{"compound": "Si,Ti-codoped polar orthorhombic HfO2 (Pca2₁) with 6.25% Si and 6.25% Ti on the cation sites", "system": "unstressed, one Hf28Si2Ti2O64 SQS, uniform polarization inversion, polar → tetragonal → reversed polar", "method": "PBEsol", "remark": "the same calculation in r2SCAN+rVV10 missed its lab check; the polar phase is strongly distorted; the tetragonal structure is distorted; real films switch at far lower fields", "homogeneous-switching coercive field from the path's steepest slope, forward [MV/cm]": 13.6, "backward intrinsic coercive field (maximum-slope estimate from the switching path) [MV/cm]": 9.8}